TaCe2PO8 [Cm] was studied in PBE, where its mean first-shell distance at the Ce site equals 2.474 Å.